DFT results

With r2SCAN+rVV10, we obtain for LiMg₂GaTe₄ in I-42m, tetragonal a net magnetization of 0.00 μB per atom. With r²SCAN, we obtain for Ba₈Zr₅W₂O₂₄ in Cmmm, orthorhombic a net magnetization of 0.00 μB per atom.